Simulation summary

- H2O* + Cl* → HCl* + OH* on Rh(111) (6.0 Cl/nm² precoverage), slab area 1.01 × 10⁻¹⁴ cm² per cell: optB88-vdW//rev-vdW-DF2 (remark: not checked against measurements) reaction energy at infinite separation of the adsorbed species 1.23 eV
- amorphous Al2O3 with 7.2 OH per nm², reaction [C3H7O]* + MoCl5 → Cl* + [C3H7O]MoCl4 at a full inhibitor layer of isopropanol (bound by iPrOH + OH* → C3H7O* + H2O; 3.6 per nm²), less one molecule per cell,, 1.11 nm² cell: rev-vdW-DF2//r2SCAN+rVV10 (remark: not checked against measurements; one patch of a glass that a learned potential made; the slab has a lower form) adsorbed-product state energy with respect to the isolated reactants -1.31 eV, overall reaction energy, separated reactants to separated products -0.55 eV
- reaction of adsorbed cyclo[CH(O)CH2CH2CHCHCH] with adsorbed O to adsorbed cyclo[CH(O)CH2CHCHCHCH] and OH on Mo(110): RPBE//rev-vdW-DF2 (remark: not checked against measurements) reaction energy at infinite separation of the adsorbed species 0.71 eV
- bond scission in adsorbed SiI2CH2CHCH2 yielding SiICH2CHCH2* + I* on the Ni/Si termination of NiSi(010) (Miller indices for b < a < c): r2SCAN+rVV10//rev-vdW-DF2 (remark: not checked against measurements) reaction energy at infinite separation of the adsorbed species -0.32 eV
- the reaction Ti(CH3)2* + H* → Ti(CH3)* + CH4* on Si-terminated TiSi(210) (axes b < c < a): RPBE//rev-vdW-DF2 (remark: this method puts whole depositions too far uphill) reaction energy at infinite separation of the adsorbed species 0.17 eV
- bare Si(100)-p(2×2) buckled-dimer surface, etch step (*Si)2(*SiBr)SiBr → (*Si)2SiBr2 + *Si (Br moving from its neighbour; once the site has reacted with 1 Br2), periodic surface cell, 1.18 nm² in area: rev-vdW-DF2//r2SCAN+rVV10 (remark: not checked against measurements; other bonds change too; the product isn't quite the equation's) reaction energy 0.35 eV
- dissociation of cyclo[CH2CH2CH2CH2CH2CH2CH2CH]* into cyclo[CH2CH2CH2CH2CH2CH2CHCH]* and H* on the Si-terminated PtSi(011) surface (axes b < a < c): optB88-vdW//rev-vdW-DF2 (remark: not checked against measurements) reaction energy at infinite separation of the adsorbed species -0.16 eV
- transfer of (CH3)3CN from adsorbed Mo((CH3)3CN)(NH3) to the Mo/N-terminated β-Mo2N(001) surface to leave adsorbed Mo(NH3): RPBE//rev-vdW-DF2 (remark: this method puts whole depositions too far uphill) reaction energy at infinite separation of the adsorbed species 0.26 eV